compound, space group, method, result
As10Te3, R-3m, r2SCAN+rVV10, average volume of arsenic atoms by Bader partitioning 22.2 Å³; average volume of tellurium atoms by Bader partitioning 30.5 Å³
Lu₃PtAl₃Si₂, No. 189, DFT-r2SCAN, average volume of lutetium atoms by Bader partitioning 14.8 Å³; average volume of platinum atoms by Bader partitioning 34.8 Å³; average volume of aluminum atoms by Bader partitioning 9.2 Å³; average volume of silicon atoms by Bader partitioning 28.5 Å³
Sc₄RhPd₂In, No. 166, DFT-r2SCAN, average volume of scandium atoms by Bader partitioning 11.2 Å³; average volume of rhodium atoms by Bader partitioning 26.7 Å³; average volume of palladium atoms by Bader partitioning 25.6 Å³; average volume of indium atoms by Bader partitioning 26.6 Å³
Zn₂Mn₉O₁₃, No. 2, r2SCAN+U, average volume of zinc atoms by Bader partitioning 10.7 Å³; average volume of manganese atoms by Bader partitioning 9.9 Å³; average volume of oxygen atoms by Bader partitioning 12.9 Å³
Cs2TlPb2F7, C2/m, DFT-r2SCAN, average volume of cesium atoms by Bader partitioning 37.8 Å³; average volume of thallium atoms by Bader partitioning 32.1 Å³; average volume of lead atoms by Bader partitioning 21.1 Å³; average volume of fluorine atoms by Bader partitioning 17.3 Å³
Sr₂GaSi, No. 38, DFT-r2SCAN, average volume of strontium atoms by Bader partitioning 22.2 Å³; average volume of gallium atoms by Bader partitioning 35.2 Å³; average volume of silicon atoms by Bader partitioning 38.0 Å³
Ca₂Cu₂Ag, No. 15, DFT-r2SCAN, average volume of calcium atoms by Bader partitioning 15.0 Å³; average volume of copper atoms by Bader partitioning 23.1 Å³; average volume of silver atoms by Bader partitioning 29.7 Å³
K₃Pb₂Cl₈, No. 2, r2SCAN+rVV10, average volume of potassium atoms by Bader partitioning 21.4 Å³; average volume of lead atoms by Bader partitioning 22.6 Å³; average volume of chlorine atoms by Bader partitioning 35.3 Å³
SrLaAuSe₃, No. 63, r2SCAN+rVV10, average volume of strontium atoms by Bader partitioning 19.7 Å³; average volume of lanthanum atoms by Bader partitioning 21.1 Å³; average volume of gold atoms by Bader partitioning 24.3 Å³; average volume of selenium atoms by Bader partitioning 31.9 Å³
Ca2Au6Sn, P-3m1, DFT-r2SCAN, average volume of calcium atoms by Bader partitioning 13.8 Å³; average volume of gold atoms by Bader partitioning 24.6 Å³; average volume of tin atoms by Bader partitioning 19.5 Å³
C₂H₆F₃NOSi, No. 14, r2SCAN+rVV10, average volume of nitrogen atoms by Bader partitioning 9.1 Å³; average volume of hydrogen atoms by Bader partitioning 6.0 Å³; average volume of silicon atoms by Bader partitioning 2.6 Å³; average volume of carbon atoms by Bader partitioning 9.1 Å³; average volume of oxygen atoms by Bader partitioning 16.1 Å³; average volume of fluorine atoms by Bader partitioning 17.0 Å³
TiNbV, No. 129, DFT-r2SCAN, average volume of titanium atoms by Bader partitioning 12.9 Å³; average volume of niobium atoms by Bader partitioning 20.4 Å³; average volume of vanadium atoms by Bader partitioning 16.5 Å³
Ba₃GdScS₆, No. 167, r2SCAN+rVV10, average volume of barium atoms by Bader partitioning 26.4 Å³; average volume of gadolinium atoms by Bader partitioning 17.8 Å³; average volume of scandium atoms by Bader partitioning 9.9 Å³; average volume of sulfur atoms by Bader partitioning 30.8 Å³
C₆H₂₂N₄O₁₆P₄Zn₄, No. 2, r2SCAN+rVV10, average volume of nitrogen atoms by Bader partitioning 11.4 Å³; average volume of hydrogen atoms by Bader partitioning 3.9 Å³; average volume of zinc atoms by Bader partitioning 10.5 Å³; average volume of carbon atoms by Bader partitioning 7.7 Å³; average volume of phosphorus atoms by Bader partitioning 2.8 Å³; average volume of oxygen atoms by Bader partitioning 15.5 Å³
La2CoIr4As3, P-4m2, DFT-r2SCAN, average volume of lanthanum atoms by Bader partitioning 19.8 Å³; average volume of cobalt atoms by Bader partitioning 12.1 Å³; average volume of iridium atoms by Bader partitioning 20.6 Å³; average volume of arsenic atoms by Bader partitioning 16.2 Å³
Cs₃KMn₂Br₉, No. 164, r2SCAN+U+rVV10, average volume of cesium atoms by Bader partitioning 39.7 Å³; average volume of potassium atoms by Bader partitioning 18.9 Å³; average volume of manganese atoms by Bader partitioning 11.5 Å³; average volume of bromine atoms by Bader partitioning 38.2 Å³
La2Ni3IrSi4, P4mm, DFT-r2SCAN, average volume of lanthanum atoms by Bader partitioning 19.6 Å³; average volume of nickel atoms by Bader partitioning 14.7 Å³; average volume of iridium atoms by Bader partitioning 23.8 Å³; average volume of silicon atoms by Bader partitioning 14.7 Å³
La₃Al₂Si₃, No. 63, DFT-r2SCAN, average volume of lanthanum atoms by Bader partitioning 24.5 Å³; average volume of aluminum atoms by Bader partitioning 14.7 Å³; average volume of silicon atoms by Bader partitioning 30.0 Å³
C₁₄H₈Cd₃N₁₀S₆, No. 2, r2SCAN+rVV10, average volume of cadmium atoms by Bader partitioning 15.5 Å³; average volume of carbon atoms by Bader partitioning 10.3 Å³; average volume of nitrogen atoms by Bader partitioning 18.0 Å³; average volume of hydrogen atoms by Bader partitioning 6.2 Å³; average volume of sulfur atoms by Bader partitioning 29.1 Å³
Y₂Pt₄InSn₃, No. 115, DFT-r2SCAN, average volume of yttrium atoms by Bader partitioning 17.3 Å³; average volume of platinum atoms by Bader partitioning 26.0 Å³; average volume of indium atoms by Bader partitioning 18.7 Å³; average volume of tin atoms by Bader partitioning 19.8 Å³
RbC₂N₂I₃, No. 59, r2SCAN+rVV10, average volume of rubidium atoms by Bader partitioning 29.0 Å³; average volume of carbon atoms by Bader partitioning 12.4 Å³; average volume of nitrogen atoms by Bader partitioning 22.9 Å³; average volume of iodine atoms by Bader partitioning 43.9 Å³
Ti₁₂ZnGa₃, No. 123, DFT-r2SCAN, average volume of titanium atoms by Bader partitioning 14.0 Å³; average volume of zinc atoms by Bader partitioning 21.6 Å³; average volume of gallium atoms by Bader partitioning 23.0 Å³
CaNbO₂N, No. 14, DFT-r2SCAN, average volume of calcium atoms by Bader partitioning 11.6 Å³; average volume of niobium atoms by Bader partitioning 9.3 Å³; average volume of oxygen atoms by Bader partitioning 12.8 Å³; average volume of nitrogen atoms by Bader partitioning 14.6 Å³
C₂H₈AuBrN₄S₂, No. 15, r2SCAN+rVV10, average volume of gold atoms by Bader partitioning 26.5 Å³; average volume of carbon atoms by Bader partitioning 6.3 Å³; average volume of nitrogen atoms by Bader partitioning 15.9 Å³; average volume of hydrogen atoms by Bader partitioning 3.3 Å³; average volume of sulfur atoms by Bader partitioning 26.0 Å³; average volume of bromine atoms by Bader partitioning 41.4 Å³
Mn₃Co, No. 123, DFT-r2SCAN, average volume of manganese atoms by Bader partitioning 12.6 Å³; average volume of cobalt atoms by Bader partitioning 14.0 Å³
RbRa2Fe2F9, P1, r2SCAN+U, average volume of rubidium atoms by Bader partitioning 23.0 Å³; average volume of radium atoms by Bader partitioning 25.9 Å³; average volume of iron atoms by Bader partitioning 9.6 Å³; average volume of fluorine atoms by Bader partitioning 14.0 Å³
C₃H₅F₅O₂S, No. 14, r2SCAN+rVV10, average volume of carbon atoms by Bader partitioning 7.2 Å³; average volume of hydrogen atoms by Bader partitioning 4.7 Å³; average volume of oxygen atoms by Bader partitioning 15.8 Å³; average volume of sulfur atoms by Bader partitioning 4.3 Å³; average volume of fluorine atoms by Bader partitioning 13.8 Å³
C₁₄H₁₁BrN₂O₄, No. 2, r2SCAN+rVV10, average volume of carbon atoms by Bader partitioning 9.6 Å³; average volume of hydrogen atoms by Bader partitioning 5.7 Å³; average volume of oxygen atoms by Bader partitioning 15.6 Å³; average volume of nitrogen atoms by Bader partitioning 10.0 Å³; average volume of bromine atoms by Bader partitioning 33.6 Å³
RhBi₃, No. 204, r2SCAN+rVV10, average volume of rhodium atoms by Bader partitioning 20.6 Å³; average volume of bismuth atoms by Bader partitioning 30.3 Å³
Cd₃(C₄O₄)₂(OH)₂, No. 12, r2SCAN+rVV10, average volume of cadmium atoms by Bader partitioning 15.0 Å³; average volume of hydrogen atoms by Bader partitioning 2.9 Å³; average volume of carbon atoms by Bader partitioning 7.3 Å³; average volume of oxygen atoms by Bader partitioning 15.5 Å³
Sr₃Ga₃Ge₂SbO₁₄, No. 150, DFT-r2SCAN, average volume of strontium atoms by Bader partitioning 17.2 Å³; average volume of gallium atoms by Bader partitioning 8.2 Å³; average volume of germanium atoms by Bader partitioning 8.2 Å³; average volume of antimony atoms by Bader partitioning 8.9 Å³; average volume of oxygen atoms by Bader partitioning 15.0 Å³
Y₆MgAg₅, No. 71, DFT-r2SCAN, average volume of yttrium atoms by Bader partitioning 18.1 Å³; average volume of magnesium atoms by Bader partitioning 19.4 Å³; average volume of silver atoms by Bader partitioning 32.8 Å³